Calculated properties

| compound | space group | system | functional | remark | result |
|---|---|---|---|---|---|
| trigonal Te | - | magnesium in an interstitial position (Mg<sub>i</sub>) | DD-RSH-CAM | - | nearest-neighbour Mg–Te distance, charge state +2 2.84 Å |
| In-doped Si (Fd-3m, 3.12 at.% substitutional In, 1.5×10²¹ cm⁻³) | - | neutral dopants on a regular lattice, r2SCAN cell of the dopant-free crystal, SOC off | LAK on r²SCAN geometries | the same calculation in HSE06 missed its lab check | calculated E<sub>g</sub>(charged) − E<sub>g</sub>(neutral) for the undoped host with as many holes in jellium 0.032 eV; hole optical mass in the jellium-doped pure host at equal carrier density 0.411 mₑ; unscreened plasma energy of the undoped host at the same hole concentration with a jellium background 2.28 eV |
| methylated silica glass (SiCOH) with three Si atoms per methyl group (simulation cell Si<sub>30</sub>C<sub>10</sub>O<sub>55</sub>H<sub>30</sub>) | - | reaction Si-O + H2 → Si-H + H-O of one molecule with one Si-O bond, site-averaged over 3 representative bonds | PBE0-D3(BJ) on r²SCAN+rVV10 geometries | the same calculation in r2SCAN+rVV10 missed its lab check on reaction energies; the glass is a bond-switching model | ΔE<sub>rxn</sub> (vs. free molecule + empty glass, negative = favourable) 1.30 eV |
| interstitial Ni inside the layer in free-standing monolayer 1T-PtSe2 | - | - | HSE06 hybrid DFT | a hybrid suits the metal reservoir poorly; not checked against measurements | E^f[D^0] with fcc Ni as the Ni reservoir 1.51 eV |
| gas-phase GeFCl<sub>2</sub> fragmenting into GeFCl and atomic chlorine | - | - | ωB97M-V//ωB97X-D3(BJ) | not checked against measurements | bond dissociation energy at 0 K 1.74 eV |
| amorphous Al2O3 with 7.2 OH per nm² | - | reaction [C6H6N]* + Mo(PhEt)2 → [C6H6N]Mo(PhEt)* + PhEt (Mo(PhEt)2 = bis(ethylbenzene)molybdenum) at a full inhibitor layer of aniline (bound by aniline + OH* → C6H6N* + H2O; 4.5 per nm²), 1.11 nm² cell | r²SCAN+rVV10 | not checked against measurements; from a constrained structure, not a true saddle; one patch of a glass that a learned potential made; the slab has a lower form | transition-state energy relative to the separated reactants 3.59 eV |
| dissociation of adsorbed C<sub>2</sub>H<sub>2</sub> into adsorbed CHC and an adsorbed H atom on Si-terminated MnP-type RhSi(011) (axes b < a < c) | - | - | rev-vdW-DF2 | not checked against measurements | reaction energy with each species adsorbed separately 0.72 eV |
| alpha-quartz SiO<sub>2</sub> | P3<sub>2</sub>21, No. 154 | silicon-site copper (Cu<sub>Si</sub>), 0 charge state, S = 3/2, symmetry close to C2 | PBEsol on HSE06 geometries | - | N↑ − N↓ summed over all Cu atoms 1.08 electrons; N↑ − N↓ summed over all O atoms 1.88 electrons; N↑ − N↓ summed over all Si atoms 0.04 electrons |
| O<sub>3</sub> adsorption complex on clean W(110) | - | coverage 0.88 per nm², reacted: split into 3 × O (on W), 2 O-O bonds opened | r²SCAN+rVV10 | this method missed its lab check | energy of reactive adsorption from the gas phase, negative for exothermic adsorption -15.31 eV |
| the reaction Al(N(CH3)2)* → Al* + N(CH3)2* on Mo(111) | - | - | r²SCAN+rVV10//rev-vdW-DF2 | the same calculation in rev-vdW-DF2 missed its lab check | energy barrier for the surface reaction from the adsorbed initial state 0.49 eV |
| wurtzite Al0.75Sc0.25N with O on 6.25% of the anion sites and compensating vacancies on 2.08% of the cation sites | - | stress-free, one quasi-random Al35Sc12N45O3 cell, lowest unconstrained path found for polarization reversal in 48 formula units | DFT-LDA | not checked against measurements | ferroelectric switching barrier 69.5 meV per formula unit |
| Pca2_1 ZrO<sub>2</sub> (110) slab in vacuum (5 cation layers) | - | polar c axis, bare surfaces | r²SCAN+rVV10 | not checked against measurements | interplanar spacing of cation planes 1 and 2, indexed from the surface with the higher vacuum energy level 1.860 Å; interplanar spacing of cation planes 2 and 3, indexed from the surface with the higher vacuum energy level 1.630 Å; interplanar spacing of cation planes 3 and 4, indexed from the surface with the higher vacuum energy level 2.160 Å; interplanar spacing of cation planes 4 and 5, indexed from the surface with the higher vacuum energy level 1.359 Å |
| OH- and H-passivated Si(100)-2×1 (one of each per dimer, OH lining one side of the row and H the other) | - | O atom (in C5H2F6O2; bonded to H and C; accepting an H bond from O, donating an H bond to O) of reacted hexafluoroacetylacetone (enol) (inserted into a surface Si-Si bond), coverage 0.85 × 10¹⁴ cm⁻² | PBEsol ΔSCF on r²SCAN+rVV10 geometries | not checked against measurements; other products may be lower | core-level O 1s binding-energy shift (relative to O bonded to H and C in gaseous Hhfac) -2.16 eV |
| free pair of neutral boron and lanthanum atoms | - | lowest electronic state found, head-on collision, vs. center-of-mass energy | scalar-relativistic MP2 | not checked against measurements | minimum internuclear distance at a collision energy of 1000 eV 0.4145 Å; minimum internuclear distance at a collision energy of 3000 eV 0.2611 Å |
| w-GaN:Lu with Lu at 33.3% of cation sites | - | (0001) layer biaxially strained by +3%, one quasi-random Ga<sub>32</sub>Lu<sub>16</sub>N<sub>48</sub> structure, one polar domain | DFT-LDA | the same calculation in r2SCAN+rVV10 missed its lab check | effective piezoelectric coefficient d<sub>33</sub>,f of a clamped film along the film normal 14.15 pm/V |
| one Cr atom on a free-standing pristine MoTe<sub>2</sub> monolayer with the trigonal prismatic 1H structure | - | - | HSE06+rVV10 on r²SCAN+rVV10 geometries | the same calculation in r2SCAN+rVV10 missed its lab check | binding energy at the most stable site, relative to the free atom (positive = bound) 1.83 eV |